DFT results

1. alpha-Al2O3 (space group R-3c), Ge on Al's site next to Hf on Al's site, charge -1, spin 1/2, about C3 symmetry, nucleus: Al with 6 O at 1.86 to 1.99 Å, 3.33 Å from the atom with the most spin: PBEsol on HSE06 geometries ²⁷Al quadrupolar coupling constant 2.33 MHz, spin-up minus spin-down electron count in the atom's Voronoi cell 0.011 electrons